DFT results

At the SevenNet-l3i5 (machine-learned potential) level, the SnPd2La2(100) surface (P4/mbm, No. 127) (7.8 Å thick) shows a γ_surf of 0.7 J m-2. At the PET-OMAD-S (machine-learned potential) level, the (100) surface of ScPd6Ga2 (C2/m) (7.6 Å film) shows a γ_surf of 1.4 J m-2. At the MACE-MPA-0 (machine-learned potential) level, the Sn2PdLa(100) surface (Cmcm, No. 63) (9.0 Å thick) shows a γ_surf of 0.8 J m-2. At the DFT (r2SCAN) level, the (100) surface of Ta4Nb5 (I4/mmm) (9.8 Å film) shows a γ_surf of 2.6 J m-2.